At the r²SCAN level, Au diffusion within the Σ5 symmetric tilt grain boundary with (210) boundary plane and [001] tilt axis in fcc Cu (remark: this method missed its lab check) shows a migration energy of the Au–vacancy pair on Cu sites along [001] of 1.00 eV, a migration energy of the Au–vacancy pair on Cu sites along [1-20] of 1.00 eV, an Au interstitial(cy) migration barrier along [001] of 1.29 eV and an Au interstitial(cy) migration barrier along [1-20] of 1.48 eV.